Within LDA, Ir2RhSn4 [P1] (remark: doubtful: it includes the strain energy of another functional's geometry) is found to have an energy of mixing from Rh3Sn4 and Ir3Sn4 in the C2/m structure of -0.991 meV/atom.